α-Al₂O₃ (#167)
functional: Slack's formula on r2SCAN's elastic constants
lattice thermal conductivity at 300 K from the Slack model: 52.6 W m⁻¹ K⁻¹
experimental value: thermal conductivity = 29 W/(m K) (density 3800 kg/m3)

GdCuW2O8 (P-1)
functional: Slack's formula on r2SCAN+U's elastic constants
lattice thermal conductivity at 300 K from the Slack model: 1.71 W m⁻¹ K⁻¹